Computed values

formula & space group & functional & shear modulus G [GPa] & modulus of elasticity [GPa] \\
\hline
Ra$_2$MnTiO$_5$ & Ima2, orthorhombic & r²SCAN+U & 47 & 118 \\
Fe-langasite Sr$_3$Fe$_3$SbSi$_2$O$_{14}$ & - & r²SCAN+U & 35 & 93 \\